## Zn4CdMgO6 (space group P3), neutral Cd_Zn center (site 2 of 2), 36-atom cell
DD-PBE0 results
calculated widest gap near the Fermi level: 3.085 eV
calculated gap between filled and empty levels: 3.085 eV

## AlNi4La2P3 (space group P-4m2), neutral V_La center, 30-atom cell, from the pure elements
HSE06 results
remark: doubtful: it includes the strain energy of another functional's geometry
formation energy: 5.00 eV

## potassium hexafluoronickelate (K2NiF6) (space group Fm-3m), (110) surface, 5.7 Å film
PBEsol+U results
calculated smallest direct gap: 2.390 eV

## Pt3CoFe4 (space group I4/mmm)
EAM (force field) results
volume: 12.3 Å³/atom

## In3Ni2 (space group P-3m1)
r2SCAN results
density of states within about 0.2 eV of the Fermi level: 0.313 states/eV per atom

## SnSi5C6 (space group Pmm2), Ga_Sn center, 1 in 6
r2SCAN+SOC results
remark: doubtful
substitution energy: -0.66 eV

## Ir4Cr(001) (space group I4/m), 9.4 Å film
r2SCAN results
mean distance to the nearest neighbour: 2.620 Å
distance between the film's outermost nuclei: 7.732 Å
shortest distance between two atoms: 2.573 Å

## ZnIrSrO5 (space group C2/c), neutral Sr_Zn center, 32-atom cell, from the pure elements
r2SCAN results
remark: doubtful
formation energy: -1.17 eV

## MgPd2Zn (space group P4/mmm), neutral Pd-on-Zn antisite, 32-atom cell
r2SCAN results
mean outward shift of the defect site's first shell of neighbours: 0.023 Å
largest shift of a host atom: 0.082 Å

## FeIrCaGe2 (space group I-4m2), Ba_Ca center, 1 in 5
r2SCAN+rVV10 results
density of states within about 0.4 eV of the Fermi level: 0.559 states/eV per atom
spin polarisation near the Fermi level: -11.78 %
net spin moment of the cell: 13.43 μB
largest spin moment on one atom: 2.824 μB

## Ca2AgZn3Sn4 (space group C222)
LDA results
density of states within about 0.4 eV of the Fermi level: 0.237 states/eV per atom

## MnSc2Ge2 (space group P4/mbm), Mo_Mn center, 1 in 6
r2SCAN+rVV10 results
remark: not the ground state
substitution energy: 0.48 eV

## magnesium scandium selenide (MgSc2Se4) (space group P-42m)
HSE06 results
shear modulus (Hill average): 10.65 GPa
Young's modulus (Hill average): 28.33 GPa
elastic constant C11: 36.59 GPa
elastic constant C12: 25.48 GPa
elastic constant C13: 23.17 GPa
elastic constant C33: 34.40 GPa

## ZnHfMg(100) (space group P4/nmm), 6.4 Å film
HSE06 results
work function: 3.44 eV

## Al4Ga3CuBa2 (space group P-4m2), neutral V_Ga center (4-fold site), 30-atom cell
r2SCAN results
mean outward shift of the defect site's first shell of neighbours: -0.188 Å
largest shift of a host atom: 0.320 Å

## ZrHfSi2O8 (space group I-4m2)
HSE06 results
lattice constant a: 6.588 Å
lattice constant c: 5.959 Å
density: 5.829 g/cm³
mean distance to the nearest neighbour: 1.705 Å
mean distance from Hf to its 8 nearest neighbours: 2.183 Å

## K2Na2HgAs2 (space group R-3m), (11-20) surface, 5.3 Å film
HISS results
ionization energy: 3.33 eV

## germanium oxide (GeO2) (space group Pnma), (001) surface, 12.2 Å film
HSE06 results
electron affinity: 6.10 eV

## AlGa6P3As4 (space group Cm), Cd_Ga center (site 3 of 6), 1 in 18
AM05 results
remark: doubtful: it includes the strain energy of another functional's geometry
substitution energy: 1.30 eV

## GaZn2Ti3(100) (space group Cmmm), 7.9 Å film
PBEsol results
work function: 4.09 eV

## YBa2B2O6Cl (space group P2_1/m), Sr_Y center, 1 in 4
mBEEF results
remark: doubtful: it includes the strain energy of another functional's geometry
substitution energy: 4.35 eV

## ZnMn2O6 (space group P-31m)
r2SCAN results
bulk modulus: 164 GPa

## CuNb2CS2(11-20) (space group P3m1), 6.6 Å film
PBEsol results
mean distance to the nearest neighbour: 2.181 Å
distance between the film's outermost nuclei: 5.849 Å
shortest distance between two atoms: 2.089 Å

## HfMoO4 (space group I41/amd), (110) surface, 3.5 Å film
HISS results
largest spin moment on one atom: 1.288 μB

## AlPtRhMn (space group F-43m)
r2SCAN results
lowest optical phonon at the zone centre (negative if imaginary): 161.1 cm⁻¹

## D019 Ir3W
vdW-DF-cx results
density of states within about 0.4 eV of the Fermi level: 0.575 states/eV per atom

## BeRbF3(001) (space group P2_12_12_1), 6.3 Å film
SCAN+rVV10 results
remark: doubtful: it includes the strain energy of another functional's geometry
surface energy: 0.20 J/m2

## Pd3V2(110) (space group I4/mmm), 3.8 Å film
HISS results
remark: doubtful: it includes the strain energy of another functional's geometry
surface energy: 2.04 J/m2

## hexagonal vanadium disilicide
rMS-RPBEl results
density of states within about 0.2 eV of the Fermi level: 0.558 states/eV per atom

## WBa2O3F4 (space group Cc), H_F center (site 3 of 4), 1 in 16
HSE06 results
substitution energy: 5.20 eV

## MgIr2O6 (space group P42/mnm), neutral Ir vacancy, 36-atom cell
r2SCAN results
density of states within about 0.4 eV of the Fermi level: 0.468 states/eV per atom

## Hf4CN(110) (space group I4_1md), 5.3 Å film
optB88-vdW results
density of states within about 0.2 eV of the Fermi level: 0.885 states/eV per atom